Calculated properties

Formula & System & Method & Remark & Largest Br–Mo–Cl bond angle [deg] & min ∠Cl-Mo-Cl [deg] & Maximum bond angle θ(Cl-Mo-Cl) [deg] \\
\hline
gaseous MoCl3Br2⁺ & singlet, cation of: dibromotrichloromolybdenum & ωB97X-D3(BJ) & a ground state's spin is unsure & 137 & 87 & 161 \\